DFT (r2SCAN) run on Si substituting for Al at the IrAl(110)/Ta-terminated WC-type TaN(0001) coincidence interface, one solute atom per 1.14 nm², matched at 9:16 surface cells, rotated by 5.9°, TaN strained by -0.4% and -4.2% (remark: not checked against measurements; an idealized interface, with no sites tried inside the TaN; the host has moments that may be an artifact; the conductor would break within itself first) finished: substitutional-solute segregation energy to the IrAl fracture surface from bulk IrAl (negative for favorable segregation) = -1.29 eV